{"formula": "Sc3InGa2Al4As10", "sg": "C2", "xc": "DFT (PBEsol)", "formation energy [eV per atom]": -0.47}
{"formula": "Hf3Zr2Co2", "sg": "C2/m", "xc": "DFT (r2SCAN)", "remark": "doubtful: it includes the strain energy of another functional's geometry", "formation energy [eV per atom]": -0.20}
{"formula": "NaC12", "case": "2D sheet", "xc": "DFT (PBEsol)", "formation energy [eV per atom]": -0.01}
{"formula": "BaSrZrTaO6", "sg": "P42/mmc", "xc": "DFT (PBEsol)", "formation energy [eV per atom]": -3.17}